Calculated properties

Hf3CoPd2Ge3 [Amm2] by PBE -> longest distance from Co to its first shell of neighbours 2.438 Å
CoNiPAs [Pmm2], at 8 GPa by r2SCAN -> longest distance from Co to its first shell of neighbours 2.536 Å, change in volume -4.033 %